In32GeBi30Te (P4mm, #99) by r²SCAN+rVV10 => formation energy 0.0 eV per atom
Pb3Bi24ThTe20Se5S3 (Cm, #8) by DFT (r2SCAN) => formation energy -0.3 eV per atom
Cd2SnGeAs4 (I-4, #82) by r²SCAN+rVV10 => formation energy -0.2 eV per atom
half-Heusler ZrPdSn by DFT (r2SCAN) => formation energy -0.9 eV per atom
BaLa2NiO5 (P4/nmm, #129) by r²SCAN+U => formation energy -3.0 eV per atom
Ca2Zr10Sb2N5 (I-4m2, #119) by DFT (r2SCAN) => formation energy -1.3 eV per atom
PbZn2O4 (P4122, #91) by r²SCAN+rVV10 => formation energy -1.4 eV per atom
In2GaBAs4 (I-4, #82) by hybrid DFT (HSE06) => formation energy -0.2 eV per atom